SnAgIn₂Au [Amm2] was studied in LDA (remark: doubtful: it includes the strain energy of another functional's geometry), where its ΔE_mix vs. Fmm2 AuIn₂Sn₂ and Fmm2 AuIn₂Ag₂ equals 33.98 meV atom⁻¹.